Calculated properties

[GAM] CaAgGe2 [Pnma, No. 62], Hf substitutional on Ca (Hf_Ca), 1/8 substitution (remark: doubtful: it includes the strain energy of another functional's geometry): substitution energy = 1.57 eV
[HSE06 hybrid DFT] W5MoN6 [P3m1], neutral W vacancy (site 5 of 5), 48-atom cell: mean density of states in a window of roughly ±0.4 eV centred on EF = 0.484 states/eV per atom